DFT results

[DFT (r2SCAN)] Cs2KAgF6 (Fm-3m): ΔE for F2 release = 3.23 eV per molecule, mass of F2 liberated in step 1 per unit mass of starting material = 3.6 %
[DFT (r2SCAN)] AgBaF6 (C2/m): ΔE for F2 release = 0.77 eV per molecule, mass of F2 liberated in step 1 per unit mass of starting material = 5.3 %